Calculations on cubic CdS (#216) (temperature: 300) with r2SCAN+rVV10 yield a lattice thermal conductivity in its best direction at 300 K by the Boltzmann equation in r2SCAN of 12.83 W/(m K), a mean lattice thermal conductivity with one isotope of each element at 300 K by the Boltzmann equation in r2SCAN of 13.52 W/(m K), a share of the heat-carrying phonons' scattering that is by four-phonon collisions in r2SCAN with dispersion forces at 300 K of 35 %, a free path beyond which half of the heat is carried at 300 K by the Boltzmann equation in r2SCAN of 127.8 nm, a lattice thermal conductivity along a at 300 K by the Boltzmann equation in r2SCAN of 12.83 W/(m K) and a lattice thermal conductivity along b at 300 K by the Boltzmann equation in r2SCAN of 12.83 W/(m K). Measurements on CdS (greenockite, P63mc) find a thermal conductivity of 14 W/(m K) (in the basal plane).
With r2SCAN+rVV10, we obtain for MgCuSn (Pnma) a density of 5.94 g/cm³, an energy above competing phases of 52 meV/atom, a cohesive energy of 3.26 eV/atom and a states at Fermi level of 0.27 per eV per atom.
With r2SCAN meta-GGA, we obtain for ordered Sc0.5In0.5N (#187) (temperature: 300) a lattice thermal conductivity in its best direction at 300 K by the Boltzmann equation in r2SCAN of 37.89 W/(m K), a mean lattice thermal conductivity with one isotope of each element at 300 K by the Boltzmann equation in r2SCAN of 30.66 W/(m K), a share of the heat-carrying phonons' scattering that is by four-phonon collisions in r2SCAN at 300 K of 6 %, a free path beyond which half of the heat is carried at 300 K by the Boltzmann equation in r2SCAN of 130.0 nm, a lattice thermal conductivity along a at 300 K by the Boltzmann equation in r2SCAN of 26.97 W/(m K) and a lattice thermal conductivity along b at 300 K by the Boltzmann equation in r2SCAN of 26.97 W/(m K).
Calculations on a (11-22)-oriented surface of ZnKN (#194) with r2SCAN meta-GGA yield an ionization potential of 1.53 eV.
Calculations on La4SbO3SeF (#3) (gap: HSE06, wavelength: 193, period: 100, width: 30, height: 150) with Meep, on r2SCAN with the gap of HSE06 yield a wire-grid extinction ratio at 193 nm of 28.6 dB and a wire-grid transmittance at 193 nm of 28 %.
Calculations on AlAg2O2 (#164) with r2SCAN meta-GGA yield a ratio of the second-greatest to the greatest of the three principal plasma energies of 1, a share of sunlight that a flat surface absorbs of 61 %, a transmittance of daylight through a film 10 nm thick of 75 %, a plasmonic quality −ε1/ε2 at 633 nm of 0.00, a reflectance at 633 nm of 39 % and a contrast of the reflectance between polarisations at 633 nm of 21 points.
With r2SCAN meta-GGA, we obtain for ZrTlCsTe2Se (#14) a density of 5.60 g/cm³ and a cohesive energy of 3.70 eV/atom.
Calculations on BaCuGe (P63/mmc) with DFT (PBEsol) yield a bulk modulus of 52 GPa.
Calculations on Co3FeSi8 (#221) with r2SCAN meta-GGA yield a formation energy of -0.32 eV per atom.
Calculations on Th3As2Se (#71) (spin-orbit: if heavy) with the Boltzmann equation for a metal (on r2SCAN's electron-phonon coupling, with PBEsol's spin-orbit correction) yield a phonon-limited resistivity at 300 K of 19.25 μΩ cm, a phonon-limited resistivity at 300 K along the best direction in r2SCAN, with any correction for spin-orbit coupling of 18.79 μΩ cm, a ratio of the highest to the lowest resistivity by direction in r2SCAN, with any correction for spin-orbit coupling of 1.04, a mean free path of electrons at 300 K in r2SCAN, with any correction for spin-orbit coupling of 7.0 nm, a Drude lifetime of the electrons at 300 K in r2SCAN, with any correction for spin-orbit coupling of 9.1 fs and a resistivity at 300 K of a square wire 8 nm wide in r2SCAN, with any correction for spin-orbit coupling of 28.5 μΩ cm.
Calculations on Cr9C7N2 (#187) with r2SCAN meta-GGA yield a density of 6.61 g/cm³, an energy above competing phases of 100 meV/atom, a cohesive energy of 5.33 eV/atom and a states at Fermi level of 0.26 per eV per atom.
Calculations on Zr7Mg2O16 (#2) with r2SCAN meta-GGA yield a volume of 11.7 Å³ per atom.
With r2SCAN meta-GGA, we obtain for Cu3Pd2PtO6 (Pmna) a volume of 11.6 Å³ per atom.
With r2SCAN meta-GGA, we obtain for a (213)-oriented surface of SnZnBeGeAs4 (#82) (remark: may be polar) a surface energy of 0.86 J/m².
With r2SCAN+rVV10, we obtain for Bi3As (#166) a bulk modulus of 38 GPa.
Calculations on AlGaO3 (#119) with r2SCAN meta-GGA yield an electronic permittivity by r2SCAN of 3.43.
Calculations on a (310)-oriented surface of ordered ScGa0.5Al0.5 (#225) with r2SCAN+rVV10 yield a surface energy of 1.59 J/m².
With r2SCAN meta-GGA, we obtain for Zn2Pt2GeO8 (C2/m) a bulk modulus of 144 GPa.
With r2SCAN meta-GGA, we obtain for ordered Hf0.5Ti0.5O2 (#13) a volume of 11.1 Å³ per atom.
With r2SCAN with the coupling to phonons, we obtain for LiBe3Al4B4 (P-43m) (spin-orbit: if heavy) a Sommerfeld coefficient γ in r2SCAN, with any correction for spin-orbit coupling of 5.06 mJ/(mol K²).
With Boltzmann equation in r2SCAN+U, we obtain for Ta3MgCu4O12 (#146) (temperature: 300) a mean width of the phonons, as a share of their frequency, in r2SCAN+U at 300 K of 2.4 % and a share of the lattice thermal conductivity that is tunnelling between modes at 300 K by the Boltzmann equation in r2SCAN+U of 13.21 %.
Calculations on a (101)-oriented surface of ZnHgGeS4 (#82) with r2SCAN meta-GGA (remark: may be polar) yield a surface energy of 0.56 J/m².
Calculations on Al5Be3B4 (#215) (spin-orbit: if heavy) with r2SCAN with the coupling to phonons yield a Sommerfeld coefficient γ in r2SCAN, with any correction for spin-orbit coupling of 6.24 mJ/(mol K²).
With r2SCAN meta-GGA, we obtain for a (102)-oriented surface of GaCu3S4 (#121) a work function of 5.83 eV.
Calculations on IrOs2O6 (P42/mnm) with r2SCAN meta-GGA yield a volume of 10.7 Å³ per atom.
With AMSET without the carriers' screening of phonons (r2SCAN's bands fitted to HSE06's, with spin-orbit coupling), we obtain for AlSb (P63mc) a mobility of electrons at 900 K by AMSET of 92 cm²/(V s), a peak power factor with electrons at 900 K by AMSET of 118.4 μW/(cm K²), a Seebeck coefficient with 10¹⁹ electrons per cm³ at 900 K by AMSET of -497 μV/K, a peak figure of merit with electrons at 900 K for an assumed lattice of 3.12, a mobility of electrons at 900 K by AMSET along the second-best axis of 116 cm²/(V s) and a rate at which polar phonons scatter electrons in the pure crystal at 900 K of 34.8 per ps.
Calculations on SnTi3O8 (#71) with a calculation of effective masses (r2SCAN on HSE06's structure, without spin-orbit coupling) yield a distance from the electrons' edge to the other spin's of 0.00 eV, an electrons' distance to the next band at their edge of 0.57 eV, a holes' least distance to the next band, among the states near their edge of 0.51 eV, a hole mass in the lightest direction of 1.62 mₑ, a hole mass in the heaviest direction of 2.66 mₑ and a distance from the holes' edge to the other spin's of 0.00 eV.
With Boltzmann equation in r2SCAN, we obtain for La4B6O15 (#15) a share of the lattice thermal conductivity that is tunnelling between modes at 300 K by the Boltzmann equation in r2SCAN of 16.00 % and a mean width of the phonons, as a share of their frequency, at 300 K by the Boltzmann equation in r2SCAN of 1.80 %.
Calculations on WYN3 (#148) with r2SCAN meta-GGA yield a formation energy of -1.09 eV per atom.
Calculations on BiAcO4 (#63) with HSE06 hybrid DFT yield a calculated least direct gap of 1.38 eV and a density of 8.67 g/cm³.
With r2SCAN meta-GGA, we obtain for Be3Pd2Si (#166) a volume of 10.7 Å³ per atom.
With r2SCAN meta-GGA, we obtain for Al3ScO6 (#12) a bulk modulus of 103 GPa.